DFT results

r2SCAN-D4/SMD//B3LYP-D4 predicts that the aqueous oxidation of the Si-Si bond of SiH2(OH)-Si(SiH3)2GeH3 (a cluster model of SiGe) by peracetic acid (3 further explicit waters, etchant at 1 mol/L, multistep oxidation) (remark: this method missed its lab check) has a ΔG of the reactant complex vs. separated reactants (25 °C) of 17.7 kJ/mol, a Gibbs free energy of the first transition state (Si-O bond formation and H transfer) relative to the separated reactants at 25 °C of 73.5 kJ/mol, a ΔG of the adduct intermediate with respect to the separate reactants at 25 °C of 50.0 kJ/mol, a Gibbs free energy of TS2 (Si–O bond formation, Si–Si and O–O bond cleavage) relative to the separated reactants at 25 °C of 42.5 kJ/mol and a ΔG of the product complex vs. separated reactants (25 °C) of -472.4 kJ/mol.